First-principles data

formula, symmetry, system, theory, remark, result
rhombohedral InSe, -, C interstitial defect, r2SCAN+rVV10 with HSE06 band edges, a lower state may be missing; a charge may not be stable, transition level above valence band (+1/0) 0.26 eV; transition level below conduction band (+1/0) 0.90 eV; transition level above valence band (0/-1) 0.47 eV; transition level below conduction band (0/-1) 0.69 eV
amorphous HfO2 with 6.7 OH per nm², -, "band of the symmetric Hf-O stretch of OH bonded to two Hf (mixed with the Hf-O stretch of OH bonded to Hf; one mode per cell) at the reacting site before the step O-H* + HfCl4 → O-HfCl3* + HCl, 1.2 nm² cell", r2SCAN+rVV10, "such values missed their lab check in r2SCAN+rVV10; one small patch, and a learned potential made the glass; less sure, as it couples to atoms that were held", harmonic wavenumber 521 cm-1; harmonic wavenumber with D in place of H 478 cm-1
an adatom of Re on free-standing monolayer 2H-MoS2, -, -, r2SCAN+rVV10 with spin–orbit coupling, the same atoms are lower as another defect; such values missed their lab check, transition level above valence band (0/-1) 1.50 eV; transition level below conduction band (0/-1) 0.23 eV; transition level relative to the vacuum level (0/-1) -4.62 eV
Zn₂SnO₄ (P₄₁₂₂) with 25% of the Sn sites occupied by Mo (3.1×10²¹ cm⁻³), -, "periodic charge-neutral doping, pristine r2SCAN lattice constants, SOC not included", HSE06 on r2SCAN geometries, not checked against measurements, shift on doping of the lowest level into which the valence band edge splits (majority spin) -0.118 eV; spectral weight of the lowest level into which the valence band edge splits (majority spin) 28 %; shift on doping of the second-lowest level into which the valence band edge splits (majority spin) 0.016 eV; spectral weight of the second-lowest level into which the valence band edge splits (majority spin) 65 %
amorphous SiO₂ surface with an OH density of 4.1 nm⁻², -, "reaction O-H* + O-POCl2* → (O)2POCl* + HCl (later ligand exchange; following O-H* + POCl3 → O-POCl2* + HCl; the grafted P is bonded to one O of the surface), 1.45 nm² simulation cell", ωB97M-V//r2SCAN+rVV10, not checked against measurements; one patch of a glass that a learned potential made, "reaction energy (to the separated products) 0.23 eV; reaction energy (to the separated products, at the best site found) 0.13 eV; reaction energy (to the adsorbed products, before desorption) -0.02 eV; desorption energy of the gaseous product 0.24 eV"
hexagonal GeO₂, -, "Y atom occupying a Ge lattice site paired with a P atom occupying a Ge lattice site, charge 0, atom: P with 4 O at 1.49 to 1.57 Å, part of the defect", r2SCAN, -, Bader charge of P (ground state) 3.81 e
TiN(100) (clean surface), -, "surface Ti atom (bonded to 5 N, and to Si of the adsorbate; level with the adsorbate-free surface's top heavy atom) beside the adsorbed product of the step SiH(NMe2)3 → SiH(NMe2)2* + NMe2*, θ = 0.86 nm⁻²", PBEsol ΔSCF on r2SCAN+rVV10 geometries, "its lab check passed, but had no case like this; the program warned about the relaxation's electronic state; the product may have lower forms", core-level Ti 2p3/2 binding-energy shift (relative to the substrate's own line) -0.04 eV
abstraction GaF₃(g) + SiCl₃(g) → GaF₂(g) + SiCl₃F(g), -, -, ωB97X-D3(BJ), -, Hirshfeld charge on the Ga in the first product 0.60 e; Si-F distance (new bond in the second product) 1.58 Å; Si-F Mayer bond order (new bond in the second product) 1.18; Hirshfeld charge on the Si in the second product 0.42 e
the first transition state in the aqueous cleavage of the Si-O bond of Si(OH)3-OSi(NH2)3 (a cluster model of silicon oxynitride) by water (helped by H3PO4), -, "3 further explicit waters, etchant at 1 mol/L, associative path; at this point: Si-O forms and 2 H transfers", B3LYP-D4/C-PCM, -, Si-O distance (bond to the leaving group) 1.731 Å; magnitude of the imaginary frequency 561 cm-1; Si-O distance (forming bond) 1.794 Å; angle between the forming bond and the bond to the leaving group 177 degrees
amorphous In-Ga-Zn oxide (In:Ga:Zn = 5:1:3), -, "O atom (of a hydroxyl; neighbours Zn at 2.04 Å (which has 4 O), Zn at 2.04 Å (4 O), In at 2.26 Å (6 O); H at 0.978 Å; 0.98 Å from the defect) at interstitial H (charge -1; as a hydroxyl; nearest metals Zn at 2.6 Å, In at 2.6 Å, Ga at 2.6 Å, Zn at 2.6 Å and Ga at 2.7 Å)", r2SCAN, "such values missed their lab check; a learned potential made the glass; it may ionize in a larger cell; metals trap two of the electrons, and in HSE06 such forms are almost never as stable as charge +1; includes a lasting rearrangement of the glass", quadrupole coupling C_Q of ¹⁷O -5.56 MHz; field-gradient asymmetry η 0.50
ZnSnO₃ glass, -, "reaction Sn-O + H2O → Sn-OH + H-O of one molecule with one Sn-O bond, at one 2.02 Å bond chosen for a low-lying TS, where the attacked Sn has 5 O neighbors and the leaving O has 1 Zn and 2 Sn, at 117° and 141° to the bond", transition-state theory on r2SCAN+rVV10, "not checked against measurements; a learned potential made the glass; other bonds change too; the search is unsure in glasses with a metal; rough, as the saddle's unstable mode wasn't resolved; the energy may include a settling of the glass; no tunnelling or back reaction", "log10 of the rate per bond in s⁻¹ (in equilibrium with the gas at 1 bar, 400 °C) 1.7; log10 of the rate per bond in s⁻¹ (in equilibrium with the gas at 1 bar, 900 °C) 2.9"
unmodified nickel (111), -, "ordered monolayer of the phosphonic acid C12H11O3P (R-PO(OH)2 → RPO3H* + ½ H2, R = biphenyl-4-yl), surface density 4.81 molecules per nm², 2 in each cell", BEEF-vdW on rev-vdW-DF2 geometries, not checked against measurements, "reaction energy per molecule (from the uncoated surface and the gas, negative if favourable) -1.10 eV; work function of the uncoated surface 5.27 eV"
the product complex of the gas-phase ligand exchange W(CH3)6 + AlCl3 → W(CH3)5Cl + Al(CH3)Cl2, -, singlet, r2SCAN-D4//ωB97X-D3(BJ), not checked against measurements, enthalpy at 298 K relative to the separated reactants -107.6 kJ/mol
bare rutile SnO₂(110), -, "ordered monolayer of the phosphonic acid C11H25O3P (R-PO(OH)2 → RPO3H* + H*, R = undecyl, H* on a surface anion), surface density 3.11 molecules per nm², 2 in each cell", rev-vdW-DF2, "this kind of calculation missed its lab check; sensitive to the slab's thickness; a proton has passed between the heads, so the equation gives their average form", "monolayer thickness (from the uncoated surface's top atom to the molecules', not counting H) 10.0 Å"
4H-SiC, P63mc, "interstitial C next to interstitial C, net spin 1 μB at charge +1 and 0 μB at charge 0", r2SCAN + one-dimensional multiphonon theory with HSE06 coupling, "from an extrapolated curve; such values missed their lab check badly, and real capture can be far faster", direct multiphonon capture cross-section at 300 K (hole capture at charge 0) 8e-16 cm²
zircon (ZrSiO₄), -, "Zr vacancy defect, charge -1, spin 1/2, about C1 symmetry, nucleus: Si with 4 O at 1.61 to 1.70 Å, 1.7 Å from the atom with the most spin", DD-PBE0 on HSE06 geometries, this charge is never the stable one; the state is in doubt; the isotropic part lacks core polarization, isotropic ²⁹Si hyperfine coupling a 32.8 MHz; axial ²⁹Si hyperfine coupling b (A∥ = a + 2b) -1.01 MHz
single Co adatom on the Al_0.75Ir_0.25 top layer of Al(111), -, -, r2SCAN+rVV10, a lower site may have been missed; the added element's arrangement is assumed, distance to the nearest Al atom (at the easiest hop's saddle) 2.33 Å; height above the clean surface's outermost atom (at the easiest hop's saddle) 1.78 Å; magnitude of its Hirshfeld spin moment (at the easiest hop's saddle) 1.79 μB
RhAl, "Pm-3m, #221", "vacancy-mediated migration of Re, substitutional on the Rh site, paired with V_Rh", optB86b-vdW on r2SCAN geometries, not checked against measurements, solute-vacancy binding energy (positive if they attract) -0.07 eV
isolated slab with 6 metal-atom layers built from bulk ferroelectric Pca21 ZrO₂ in the (001) orientation, -, "polar axis along c, 1×2 supercell (53 Å²) with 2 OH⁻ adsorbed on the positive surface and 2 H⁺ on the negative surface, 1 Mg substituting for Zr and 1 oxygen vacancy, dopants in the outermost cation layer of the positive polar surface", r2SCAN on r2SCAN+rVV10 geometries, not checked against measurements; the doped film is only metastable; includes a lasting rearrangement of the host; sensitive to the arrangement of H, change on doping in the vacuum-level step (polarization's positive face minus polarization's negative face) -0.23 eV
SiCl4 adsorbed on Si-terminated C54-TiSi2(111) precovered with 1.7 C6H6 per nm², -, 1.82 nm² cell, optB88-vdW//rev-vdW-DF2, the same calculation in rev-vdW-DF2 missed its lab check on clean surfaces; the clean surface's cell may differ in width, change in adsorption energy from the clean surface (positive if weaker) -0.20 eV
the reaction O3* → O2* + O* on Ru(0001) precovered with 2.9 PF3 per nm², -, 1.02 nm² cell, harmonic transition-state theory on rev-vdW-DF2, this method missed its lab check on clean surfaces' barriers; no saddle was found on the path, "log10 of the reaction probability per collision from the gas (300 °C, if the layer doesn't block it) -0.6"
atomic Si on the Al-terminated NiAl(100) surface, -, "1.5 Si atoms/nm², most stable site", rev-vdW-DF2, -, vibrational frequency of Si in the fixed host (lowest of three modes) 236 cm⁻¹; vibrational frequency of Si in the fixed host (middle of three modes) 236 cm⁻¹; vibrational frequency of Si in the fixed host (highest of three modes) 256 cm⁻¹
"Al₂O₃ (amorphous, initially bare) after 2-for-1 substitution of F for O at 5.4 O sites per square nanometer", -, in-plane supercell area: 1.11 nm2, HSE06//r2SCAN+rVV10, "a rebuilt layer, which a real surface needn't reach; one patch of a glass that a learned potential made; the slab may be too thin", highest occupied level of the slab's upper half (relative to vacuum) -9.93 eV; lowest unoccupied level of the slab's upper half (relative to vacuum) -3.42 eV
Ru₂Al₃, "I4/mmm, #139", "B hopping between interstitial positions, along the fastest axis, parallel to the (001) plane, B₂H₆ and H₂ partial pressures of 1 bar each, dilute-solution approximation, compound formation neglected", r2SCAN+rVV10 + harmonic transition-state theory on rescaled r2SCAN geometries and vibrations, not checked against measurements, log10 of the permeability in atoms/(m s) (100 °C) -9.1